Simulation summary

DFT (LDA) run on Mn2AlGaN [P4/mmm], at the lattice parameters of Mn2RuGaN finished: near-Fermi-level density of states (DOS, window half-width ≈ 0.2 eV) = 0.854 states/eV per atom, spin polarisation near the Fermi level = -20.72 %, maximum local spin moment = 1.084 μB, E_MAE (easy axis > 0) = 0.043 meV atom⁻¹, E_MCA/V (easy axis positive) = 0.617 MJ/m³, orbital magnetic moment μL of the most magnetic species = 0.019 μB
DFT-PBEsol run on Sn3GeO [Cmcm] finished: near-Fermi-level density of states (DOS, window half-width ≈ 0.2 eV) = 0.353 states/eV per atom
r2SCAN+D3(BJ) run on La3Ru2Si3 [C2/m], at the lattice parameters of La3Ru2Ge3 finished: near-Fermi-level density of states (DOS, window half-width ≈ 0.2 eV) = 0.391 states/eV per atom
v2-sregTM run on Fe6SnSi [P4/mmm] finished: near-Fermi-level density of states (DOS, window half-width ≈ 0.2 eV) = 0.796 states/eV per atom, spin polarisation near the Fermi level = -25.00 %, maximum local spin moment = 2.609 μB
DFT (LDA) run on MnRuRhGe [F-43m], -3% equibiaxial strain in (001) finished: near-Fermi-level density of states (DOS, window half-width ≈ 0.2 eV) = 0.755 states/eV per atom, average band velocity magnitude at EF = 2.189 10⁵ m/s, spin polarisation near the Fermi level = 54.42 %, maximum local spin moment = 3.058 μB, E_MAE (easy axis > 0) = 0.121 meV atom⁻¹, E_MCA/V (easy axis positive) = 1.524 MJ/m³
DFT-HSE06 run on PdAg4Zn4 [I4/mmm] finished: near-Fermi-level density of states (DOS, window half-width ≈ 0.2 eV) = 0.268 states/eV per atom
DFT-PBEsol run on Ni3AuIn2 [P6/mmm], under biaxial strain of -2.4% in the (0001) plane, other dimensions fixed finished: near-Fermi-level density of states (DOS, window half-width ≈ 0.2 eV) = 0.778 states/eV per atom, ΔE vs. the undeformed cell = 21.66 meV atom⁻¹, mean in-plane stress (negative in compression) = -9.214 GPa
DFT-r2SCAN run on Co2RhNi2Al5 [Amm2], +0.5% biaxial strain in the (010) plane finished: near-Fermi-level density of states (DOS, window half-width ≈ 0.2 eV) = 0.507 states/eV per atom, ΔE vs. the undeformed cell = 0.742 meV atom⁻¹, mean in-plane stress (negative in compression) = 1.971 GPa
DFT-PBEsol run on D022 VNi3 finished: near-Fermi-level density of states (DOS, window half-width ≈ 0.2 eV) = 0.660 states/eV per atom, average band velocity magnitude at EF = 2.740 10⁵ m/s
DFT-r2SCAN run on CoPd4In5 [P4/mmm] finished: near-Fermi-level density of states (DOS, window half-width ≈ 0.2 eV) = 0.340 states/eV per atom, spin polarisation near the Fermi level = -14.33 %, maximum local spin moment = 1.253 μB
DFT-r2SCAN run on Pd5NiGe4 [Pm], under uniaxial strain of +0.75% in the [100] direction finished: near-Fermi-level density of states (DOS, window half-width ≈ 0.2 eV) = 0.195 states/eV per atom, ΔE vs. the undeformed cell = 0.244 meV atom⁻¹, uniaxial stress (+ tensile, − compressive) = 0.473 GPa
DFT-PBEsol run on Sn3Te4 [C2/m] finished: near-Fermi-level density of states (DOS, window half-width ≈ 0.2 eV) = 0.543 states/eV per atom, GH = 5.80 GPa, Young's modulus (Voigt–Reuss–Hill average) = 16.60 GPa, isotropic Poisson ratio (VRH) = 0.431, vL (polycrystal) = 2.681 km/s, polycrystalline shear wave velocity = 0.932 km/s
DFT-PBEsol run on Ni3AgSn2Bi [Cm] finished: near-Fermi-level density of states (DOS, window half-width ≈ 0.2 eV) = 0.524 states/eV per atom
HSE12s run on anti-ThCr2Si2-type Gd2BiO2, +2% equibiaxial strain in (001) finished: near-Fermi-level density of states (DOS, window half-width ≈ 0.2 eV) = 0.114 states/eV per atom, spin polarisation near the Fermi level = -1.98 %, maximum local spin moment = 6.961 μB, ΔE vs. the undeformed cell = 9.329 meV atom⁻¹, mean in-plane stress (negative in compression) = 3.431 GPa
DFT-r2SCAN run on TiIrCuAl5 [P3m1], +1% equibiaxial strain in (0001) finished: near-Fermi-level density of states (DOS, window half-width ≈ 0.2 eV) = 0.427 states/eV per atom, ΔE vs. the undeformed cell = 2.220 meV atom⁻¹, mean in-plane stress (negative in compression) = 2.014 GPa
DFT-r2SCAN run on InSn [P-6m2] finished: near-Fermi-level density of states (DOS, window half-width ≈ 0.2 eV) = 0.502 states/eV per atom